Computed values

| compound | space group | system | functional | remark | result |
|---|---|---|---|---|---|
| 4H-silicon carbide | P6_3mc, #186 | H–C defect pair (H_i–C_i), lowest-energy configuration for each charge state | DD-r2SCAN | not checked against measurements | relaxation volume (charge 0) 14.5 Å³; slope of the formation energy with tensile biaxial strain in the (001) plane (charge 0) -416 meV/%; slope of the formation energy with tensile strain under uniaxial stress along [100] (charge 0, minimum over orientations) -223 meV/%; slope of the formation energy with tensile strain under uniaxial stress along [100] (charge 0, maximum over orientations) -52 meV/% |
| cubic magnesia (MgO) | Fm-3m, #225 | Mg-site Hf (Hf_Mg), lowest-energy configuration for each charge state | DD-r2SCAN | not checked against measurements | relaxation volume (charge 0) 9.7 Å³ |